Ti(CH3NCH2)(N(CH3)2) adsorbed on Si-terminated C49-TiSi2(021) (axes a < c < b) by rev-vdW-DF2 -> shortest bond from adsorbate Ti to surface Si 2.56 Å, shortest bond from adsorbate Ti to surface Ti 2.86 Å, shortest bond from adsorbate C to surface Si 1.94 Å, shortest bond from adsorbate N to surface Si 1.87 Å, longest Ti-N bond length within the adsorbate 2.15 Å, longest C-N bond length within the adsorbate 1.48 Å